{"formula": "Mo(110) surface, no adsorbates or surface termination groups", "case": "reaction N2H4 → NH2* + NH2* (dissociative adsorption), 1.12 nm² slab cell", "xc": "rev-vdW-DF2//r2SCAN+rVV10", "remark": "not checked against measurements", "adsorption energy before reaction (negative if bound) [eV]": -1.74, "reaction energy (from the separated reactants to the product) [eV]": -4.34, "reaction energy (from the separated reactants to the product, at the best site found) [eV]": -4.39}